Computed values

Formula & Space group & Case & Method & Remark & Result \\
\hline
TaAl & - & (110) film, about 12 Å thick ({100} on the underlying cubic axes), with Si for the outermost Al & PBEsol & - & electronic density of states near the Fermi level (within about 0.2 eV) 0.559 states/eV per atom \\
TiPdGe & P$\bar{6}$2m, No. 189 & (10$\bar{1}$0)-oriented surface, 13.2 Å film & PBE & doubtful & electronic density of states near the Fermi level (within about 0.2 eV) 0.512 states/eV per atom \\
ZnGeAs2 & R3m & (11-20) surface, 6.0 Å film & r²SCAN & - & electronic density of states near the Fermi level (within about 0.2 eV) 0.361 states/eV per atom \\
WC-type molybdenum mononitride & P$\bar{6}$m2, No. 187 & - & PBEsol & - & electronic density of states near the Fermi level (within about 0.2 eV) 0.526 states/eV per atom; Fermi-surface average of v$_{F}$ 6.464 10⁵ m/s \\
Ni$_{2}$AuSn & Fm$\bar{3}$m, No. 225 & (110)-oriented surface, 8.6 Å film & PBE & - & electronic density of states near the Fermi level (within about 0.2 eV) 0.627 states/eV per atom \\
CuO (copper(II) oxide) & P4$_{2}$/mmc, No. 131 & (101)-oriented surface, 10.1 Å film & r²SCAN & - & electronic density of states near the Fermi level (within about 0.2 eV) 0.560 states/eV per atom \\
Pt2Mo-type VNi2 & Immm & (100) surface, 6.3 Å film & PBE & - & electronic density of states near the Fermi level (within about 0.2 eV) 1.235 states/eV per atom \\
Al$_{3}$N$_{2}$As & P3m1, No. 156 & (11$\bar{2}$0)-oriented surface, 9.8 Å film & vdW-DF-cx & - & electronic density of states near the Fermi level (within about 0.2 eV) 0.057 states/eV per atom \\
CoCrSi$_{2}$ & P2$_{1}$, No. 4 & - & PBEsol & - & electronic density of states near the Fermi level (within about 0.2 eV) 0.796 states/eV per atom; spin polarization ratio near the Fermi energy -9.96 %; maximum site-projected spin moment 0.330 Bohr magnetons \\
PtPdGeSi & Pmc2$_{1}$, No. 26 & (010)-oriented surface, 12.3 Å film & PBE & - & electronic density of states near the Fermi level (within about 0.2 eV) 0.464 states/eV per atom \\
LaAg2 & Imma & (110) surface, 10.0 Å film & PBEsol & - & electronic density of states near the Fermi level (within about 0.2 eV) 0.868 states/eV per atom \\
Ag$_{2}$PdSn & Pmn2$_{1}$, No. 31 & (100)-oriented surface, 4.7 Å film & PBEsol & doubtful & electronic density of states near the Fermi level (within about 0.2 eV) 0.442 states/eV per atom \\
FeB$_{4}$ (iron tetraboride) & Pnnm, No. 58 & (010)-oriented surface, 10.5 Å film & r²SCAN+rVV10 & doubtful: the cells may be in different spin or electronic states, so their differences needn't come from the stated change & electronic density of states near the Fermi level (within about 0.2 eV) 0.270 states/eV per atom \\
hcp ruthenium metal & P6$_{3}$/mmc, No. 194 & (10$\bar{1}$0)-oriented surface, 9.4 Å film & PBEsol & - & electronic density of states near the Fermi level (within about 0.2 eV) 1.339 states/eV per atom \\
Mg$_{2}$ZnSi$_{2}$ & P2/c, No. 13 & (001)-oriented surface, 10.0 Å film & r²SCAN & - & electronic density of states near the Fermi level (within about 0.2 eV) 0.068 states/eV per atom \\
RuCuAl$_{4}$ & R$\bar{3}$m, No. 166 & (11$\bar{2}$0)-oriented surface, 4.1 Å film & r²SCAN & - & electronic density of states near the Fermi level (within about 0.2 eV) 0.693 states/eV per atom \\